DFT results

beta-trisilicon tetranitride (P6_3/m), tin-for-silicon substitution (Sn_Si), charge -1, spin 1/2, about Cs symmetry, nucleus: N with 2 Si at 1.68 Å and 1 Sn at 2.03 Å, 2.03 Å from the atom with the most spin | HSE06 (remark: this charge is never the stable one) | a_iso(¹⁴N): 55.5 MHz | axial part b of the ¹⁴N hyperfine interaction (A∥ = a_iso + 2b): 8.52 MHz | CQ(¹⁴N): -1.80 MHz | η_EFG: 0.39 | N↑ − N↓ in the atom's Voronoi cell: 0.164 electrons | spin-up minus spin-down s occupation in the atom's PAW sphere: 0.019 electrons